Simulation summary

- Zr$_{2}$S (space group #58): r2SCAN meta-GGA Zr RMS displacement per axis at 298 K 0.065 Å, S RMS displacement per axis at 298 K 0.071 Å
- Zn$_{4}$TeSe$_{3}$ (space group #215): r2SCAN+rVV10 average linear thermal expansion coefficient at 1000 K 8.4 ppm/K, average linear thermal expansion coefficient at 1300 K 8.4 ppm/K
- Sr$_{3}$WO$_{6}$ (tristrontium tungstate) (space group #14), holes: r2SCAN with spin–orbit coupling (remark: The holes are so heavy that they may hop rather than move in bands, which the calculation assumes) thermoelectric power (TEP) at 300 K with doping of 1e+18 per cubic centimetre 774 uV/K, thermoelectric power (TEP) at 300 K with doping of 1e+19 per cubic centimetre 576 uV/K, thermoelectric power (TEP) at 300 K with doping of 1e+20 per cubic centimetre 377 uV/K, thermoelectric power (TEP) at 300 K with doping of 1e+21 per cubic centimetre 178 uV/K
- GaSiO$_{3}$ (space group #162), electrons: r2SCAN with spin–orbit coupling thermoelectric power (TEP) at 600 K with doping of 1e+18 per cubic centimetre -480 uV/K, thermoelectric power (TEP) at 600 K with doping of 1e+19 per cubic centimetre -286 uV/K, thermoelectric power (TEP) at 600 K with doping of 1e+20 per cubic centimetre -129 uV/K, thermoelectric power (TEP) at 600 K with doping of 1e+21 per cubic centimetre -96 uV/K